Computed values

rhombohedral LaMg₂Au₂Ge₂ in No. 166 by DFT-r2SCAN -> interband contribution to ε_2 at 3 eV 18, interband contribution to ε_2 at 5 eV 7.2
tetragonal Y₂Rh₅Zn₂Ga in No. 127 by DFT-r2SCAN -> interband contribution to ε_2 at 0.5 eV 74, interband contribution to ε_2 at 0.75 eV 36, interband contribution to ε_2 at 1 eV 20, interband contribution to ε_2 at 1.25 eV 23, interband contribution to ε_2 at 1.5 eV 28, interband contribution to ε_2 at 2 eV 17
tetragonal Ti₄MnIr₃ in No. 139 by DFT-r2SCAN -> interband contribution to ε_2 at 0.5 eV 78, interband contribution to ε_2 at 0.75 eV 35, interband contribution to ε_2 at 1 eV 24, interband contribution to ε_2 at 1.25 eV 21, interband contribution to ε_2 at 1.5 eV 22, interband contribution to ε_2 at 2 eV 31
tetragonal PdPtIn₂ in No. 123 by DFT-r2SCAN -> interband contribution to ε_2 at 0.5 eV 35, interband contribution to ε_2 at 0.75 eV 10, interband contribution to ε_2 at 1 eV 4.8, interband contribution to ε_2 at 1.25 eV 3.5, interband contribution to ε_2 at 1.5 eV 4.4, interband contribution to ε_2 at 2 eV 9.6